FeGa7(BAs4O16)(AsO4)5 (space group C2) by DFT (r2SCAN) → calculated E_g 2.82 eV
Pd11Ge2Te2 (space group Fd-3m) by hybrid DFT (HSE06) → calculated E_g 0.00 eV
TlBa2TaO6 (space group R-3, No. 148) by hybrid DFT (HSE06) → calculated E_g 3.83 eV
K6Li5TlBa5Zn6GeF36 (space group Cm, No. 8) by hybrid DFT (HSE06) → calculated E_g 5.24 eV